AsNbP in C2/m (+3.6% shear strain between [001] and [010]) was studied in N12, where its E$_{strain}$ equals 7.866 meV per atom and its shear stress τ equals 4.327 GPa.
Within DFT (LDA), SSe$_{3}$TeZn$_{5}$ in Cm (-1% biaxial strain in the (001) plane) is found to have an E$_{strain}$ of 1.373 meV per atom and a half-trace of the in-plane stress tensor (compression negative) of -0.970 GPa.
Within MACE-MPA-0 (machine-learned potential), NiO$_{2}$Sb in C222$_{1}$ (+3% uniaxial strain along [100]) (remark: doubtful: it relaxed to a cell whose proportions differ from the given one's by over 8%) is found to have an E$_{strain}$ of 1.584 meV per atom and a uniaxial stress (tension positive) of 1.020 GPa.
Within r²SCAN+D3(BJ)-ATM, AgC$_{2}$K in P4/mmm (-2.25% biaxial strain in the (110) plane) is found to have an E$_{strain}$ of 14.18 meV per atom and a half-trace of the in-plane stress tensor (compression negative) of -4.594 GPa.
Within r²SCAN+SOC, AgK$_{2}$O$_{4}$Sb in I$\bar{4}$ (+2% biaxial strain in the (001) plane) is found to have an E$_{strain}$ of 3.475 meV per atom and a half-trace of the in-plane stress tensor (compression negative) of 1.558 GPa.
Within rev-vdW-DF2, Sr3Ca5As4 in C2 (+3.38% shear strain between [010] and [001]) is found to have an E$_{strain}$ of 1.803 meV per atom and a shear stress τ of 0.672 GPa.
Within PET-MAD-S 1.6 (machine-learned potential), HgNi in Pm$\bar{3}$m (-2.25% biaxial strain in the (001) plane, other dimensions held) is found to have an E$_{strain}$ of 13.75 meV per atom and a half-trace of the in-plane stress tensor (compression negative) of -6.909 GPa.
Within DFT (r2SCAN), tetragonal HfO$_{3}$Sr (+3% biaxial strain in the (001) plane, other dimensions held) is found to have an E$_{strain}$ of 26.31 meV per atom and a half-trace of the in-plane stress tensor (compression negative) of 9.632 GPa.
Within DFT-PBEsol, BiBrCa$_{2}$ in R$\bar{3}$m (+1% uniaxial strain along [0001]) is found to have an E$_{strain}$ of 0.238 meV per atom and a uniaxial stress (tension positive) of 0.244 GPa.
MgO2 in Pa-3 (+1.5% uniaxial strain along [001]) was studied in DFT-PBEsol, where its E$_{strain}$ equals 1.397 meV per atom and its uniaxial stress (tension positive) equals 3.121 GPa.
Within PET-OMat-S (machine-learned potential), MnP-type NiSi in Pnma (+3% biaxial strain in the (001) plane) is found to have an E$_{strain}$ of 15.18 meV per atom and a half-trace of the in-plane stress tensor (compression negative) of 6.504 GPa.
C$_{5}$GeSi$_{5}$Sn in P3m1 (+1.6% biaxial strain in the (0001) plane) was studied in PET-MAD-S 1.6 (machine-learned potential), where its E$_{strain}$ equals 6.936 meV per atom and its half-trace of the in-plane stress tensor (compression negative) equals 5.445 GPa.